CoNi₂ (I4₁/amd) / GGA-PBEsol (remark: without LO-TO splitting) / top optical phonon 292 cm⁻¹
A15 Nb₃Pt, Ru(Nb), on 1 of 24 sublattice sites / HSE / substitution energy -0.1 eV
ordered FeGe₄As₁.₅P₂.₅ (P1) / HLE16 (remark: doubtful) / extinction coefficient at 589 nm 1.670
CdHg₂SSe₂ (Cmc2₁), (1 0 0) slab, film thickness 12.8 Å / PET-OMAD-S (machine-learned potential) / surface energy 0.2 J/m²